Computed values

OH-covered amorphous SiO₂ (4.1 nm⁻²), etch step (*O)3SiF + HF(g) → (*O)2SiF2 + *OH (HF breaking the Si-O back bond), at a site where one Si atom starts bonded to F at 1.59, O at 1.60, O at 1.63, O at 1.63 Å, 1.45 nm² cell; r2SCAN+rVV10 (remark: one patch of a glass that a learned potential made; one site of one small amorphous model; the reference surface relaxed to a lower form; the surface is metastable, as it has a lower form); zero-point correction to the activation barrier from the adsorbed state -0.09 eV; ΔZPE of the transition state relative to the separated reactants -0.01 eV; zero-point energy correction to the pre-reaction adsorption energy 0.08 eV; zero-point energy correction to the reaction energy, from separated reactants to product 0.10 eV
Cl-Si(111) surface, reaction GeH4(g) + Cl* → GeH3* + HCl(g) (exchange with a surface group; the two bonds swap partners) at a surface Si atom, 1.15 nm² cell; r2SCAN+rVV10; zero-point energy correction to the activation barrier from the adsorbed state -0.04 eV; ΔZPE (separated reactants → transition state) -0.03 eV; ZPE correction to E_ads (before reaction) 0.01 eV; change in zero-point energy from isolated reactants to isolated products -0.01 eV